DFT results

According to rev-vdW-DF2, Ir2IBr5 in P1 has an energy of mixing from IrI3 and IrBr3 in the C2/m structure of 6.967 meV/atom.